Computed values

According to HSE06, the (101) surface of CdTe (P42/mnm) (11.9 Å film) has a calculated minimum vertical band gap of 2.234 eV. Experiment gives bulk CdTe (F-43m) a band gap of 1.56 eV (0 K). At the HSE06 level, ScMoO4F (C2/m) shows a calculated minimum vertical band gap of 5.366 eV. At the HSE06 level, RbLiSnCl6 (P312) shows a calculated minimum vertical band gap of 4.515 eV. According to HSE06, a (11-20) surface slab of ordered Mg0.25Zn0.75Te (about 11 Å thick, with O for the outermost Te) has a calculated minimum vertical band gap of 2.690 eV. According to HISS+SOC, the (110) surface plane of barium hexafluorosilicate (Fm-3m) (12.1 Å film) has a calculated minimum vertical band gap of 8.044 eV. According to PBEsol, the (100) surface plane of In3Al2P4As (Imm2) (8.1 Å film) has a calculated minimum vertical band gap of 1.518 eV. According to SCAN+rVV10, the (11-20) surface plane of HgGe2S2 (R-3m) (5.4 Å film) has a calculated minimum vertical band gap of 1.446 eV. At the HSE06 level, the (010) surface of MgZn3SSe3 (Cm) (4.0 Å film) shows a calculated minimum vertical band gap of 3.900 eV. At the HSEsol level, ScSbTe (Pnma) shows a calculated minimum vertical band gap of 0.811 eV. At the LDA level, La2SeF2Cl2 (R-3m) shows a calculated minimum vertical band gap of 2.501 eV. According to HSE06+D3, HfSnS4 (P21/m) has a calculated minimum vertical band gap of 2.422 eV. At the WC level, Y2SSeH2 (P-3m1) shows a calculated minimum vertical band gap of 1.851 eV. At the HSE06 level, wolframite-type scandium tantalate (P2/c) shows a calculated minimum vertical band gap of 5.837 eV. At the PBEsol level, the (100) surface plane of BaMgPF (P4/nmm) (8.6 Å film) shows a calculated minimum vertical band gap of 1.589 eV. At the PBEsol level, an ultrathin sheet of TeSe2 (R-3m) (1 layer) shows a calculated minimum vertical band gap of 1.081 eV. According to HISS, Pd2S3 (Pmmn) has a calculated minimum vertical band gap of 1.655 eV.